First-principles data

Task: estimate the DFT-r2SCAN result for zinc sulphide (P63mc, hexagonal) (at 10 GPa).
Answer: change in volume -9.692 %